With LAK on r²SCAN geometries, we obtain for an O atom (neighbours Ga at 1.82 Å (which has 4 O), Zn at 1.89 Å (3 O), In at 2.23 Å (6 O); 2.67 Å from the defect) at an O vacancy (charge 0; the missing O was bonded to 1 Ga and 2 Zn; nearest metals Zn at 1.5 Å, Ga at 1.7 Å, Zn at 1.9 Å, Zn at 3.2 Å and Zn at 3.5 Å) in non-crystalline InGaZnO₄ formed by cooling at 3 kelvin per picosecond (remark: such values missed their lab check; a learned potential made the glass) a ¹⁷O quadrupole coupling C_Q (eQV_zz/h) of 4.79 MHz and a quadrupolar asymmetry of 0.52.